Crystal  Functional  Surface energy [J/m2]
(120) orthorhombic CsSnBr3 surface  r2SCAN+rVV10  0.21